DFT results

According to DFT-r2SCAN, the (111) facet of antifluorite potassium polonide (slab thickness = 9.6 Å) has an ionization energy of 3.60 eV.

According to DFT-HSE06, monoclinic Pt2AgIrCu4Al12 (Cm) has a formation energy of -0.53 eV/atom.

According to DFT (LDA), a Sb-for-Te substitution (next to 3 Ti) in trigonal TiMnTe4 (P-3m1) (site fraction 1/16) (remark: doubtful: it includes the strain energy of another functional's geometry) has a substitution energy of 0.87 eV.

According to DFT (LDA), neutral O in an interstitial position in anti-CdCl2-type diyttrium carbide (36-site supercell) has a density of states within about 0.4 eV of the Fermi level of 0.781 states/eV per atom.

According to DFT-r2SCAN, TiRu2Ge (Fm-3m) has a volume of 13.8 Å³/atom.

According to DFT-r2SCAN, monoclinic CuPAsN (C2) has a computed band gap of 0.00 eV.

At the DFT-HSE06 level, a Zn-for-Li substitution in rhombohedral ordered Cs1.5Li1.5As (R-3m) (site fraction 1/12) shows a computed widest gap near the Fermi level of 1.668 eV and a computed gap between filled and empty levels of 0.000 eV.

According to DFT-PBEsol, Ba2Pd6GaAs (R-3m) has a density of states within about 0.2 eV of the Fermi level of 0.325 states/eV per atom, a shear modulus (Hill average) of 22.88 GPa, a Young's modulus (Hill average) of 63.40 GPa, an elastic constant C11 of 142.9 GPa, an elastic constant C12 of 71.01 GPa and an elastic constant C13 of 72.79 GPa.

At the r2SCAN+SOC level, an Al-for-Pb substitution in tetragonal Sc2Pd2Pb (P4/mbm) (site fraction 1/6) shows a density of states within about 0.4 eV of the Fermi level of 0.533 states/eV per atom.

According to WC, the (001) facet of monoclinic ScIrGa2 (P2_1/m) (slab thickness = 9.6 Å) has a density of states within about 0.2 eV of the Fermi level of 0.473 states/eV per atom.

According to DFT-PBEsol, the (11-20) facet of hexagonal NbCuSe2 (P6_3mc) (slab thickness = 5.3 Å) has a computed band gap of 0.00 eV.

At the DFT-r2SCAN level, the (101) facet of tetragonal Ta4VMo (P4/mmm) (slab thickness = 12.1 Å) shows a surface energy of 3.03 J/m2.

According to rVV10, a Sb-for-Mo substitution in monoclinic Mo2ReSnS8 (Cm) (site fraction 1/4) (remark: doubtful: it relaxed to a cell whose proportions differ from the given one's by over 8%) has a density of states within about 0.4 eV of the Fermi level of 0.280 states/eV per atom.

According to DFT-PBEsol, the (100) facet of orthorhombic Ti5Cu (Cmmm) (slab thickness = 4.0 Å) has a density of states within about 0.2 eV of the Fermi level of 1.518 states/eV per atom.

At the DFT-r2SCAN level, the (101) facet of tetragonal palladium sulfide (PdS) (P4_2/mmc) (slab thickness = 15.1 Å) shows a computed smallest direct gap of 0.146 eV. As measured, PdS (P42/m) has a band gap of 1.6 eV (approximate, n-type).

According to OFR2, monoclinic SnPt15Al8 (Cm) has a density of states within about 0.4 eV of the Fermi level of 0.304 states/eV per atom.

At the rVV10 level, a sheet of rhombohedral Cu2SnCl6 (R-3) (2 monolayers) shows an ionization energy of 6.19 eV.

According to PET-OMAD-S (machine-learned potential), hexagonal V4InAlC2 (P-6m2) has a bulk modulus of 161 GPa.

According to HISS, the (100) facet of tetragonal Be3ZnO4 (I-42m) (slab thickness = 10.0 Å) has a computed band gap of 2.55 eV.

At the r2SCAN+rVV10+SOC level, trigonal cobalt(II) selenide (CoSe) (P-3m1) shows a density of states within about 0.4 eV of the Fermi level of 0.934 states/eV per atom.

According to SevenNet-0 (machine-learned potential), NiIn3 (P42/mnm) has a lowest optical phonon at the zone centre (negative if imaginary) of 15.75 cm⁻¹.

According to PET-OMAD-S (machine-learned potential), the (100) facet of tetragonal LaIrPtSi2 (P4/nmm) (slab thickness = 8.4 Å) has a surface energy of 1.48 J/m2.

At the DFT-PBEsol level, the (001) facet of tetragonal Ag2Cu7 (I4/mmm) (slab thickness = 15.2 Å) shows a density of states within about 0.2 eV of the Fermi level of 0.320 states/eV per atom.

At the rVV10 level, a sheet of monoclinic In7GaSe5S3 (Pm) (1 layer thick) shows a mean electron effective mass of 0.19 m_e.

At the HSE12 level, the (100) surface of KFeAgF6 (C2) (11.8 Å film) shows an ionization energy of 9.34 eV.

At the DFT (LDA) level, the (001) facet of orthorhombic Ti5WRu6 (Immm) (slab thickness = 19.4 Å) shows a density of states within about 0.2 eV of the Fermi level of 0.620 states/eV per atom.

According to DFT-HSE06, a neutral Sn-on-Cu antisite defect in tetragonal Pd2CuSn (P4/mmm) (32-site supercell) has a density of states within about 0.4 eV of the Fermi level of 0.354 states/eV per atom.

At the r2SCAN+D3(BJ)-ATM level, the (010) facet of orthorhombic BaCaCdAs2 (Cmc2_1) (slab thickness = 8.8 Å) shows an ionization energy of 2.47 eV.

According to vdW-DF2, tetragonal Ti2CrZn (P4/mmm) (remark: doubtful: it includes the strain energy of another functional's geometry) has a formation energy of -0.11 eV/atom.

According to vdW-DF3-opt1, a Hf-for-Ta substitution in monoclinic Ta2W3Mo2 (C2/m) (site fraction 1/8) (remark: doubtful: it includes the strain energy of another functional's geometry) has a substitution energy of 0.57 eV.

At the DFT-PBEsol level, an Au-for-Pt substitution in L12 Pt3In (Pm-3m) (site fraction 1/24) shows a substitution energy of 0.26 eV.

According to r2SCAN+D3(BJ)-ATM, the (100) facet of orthorhombic Ag3CuIn (Pnma) (slab thickness = 10.5 Å) (remark: doubtful: it includes the strain energy of another functional's geometry) has a surface energy of 1.30 J/m2.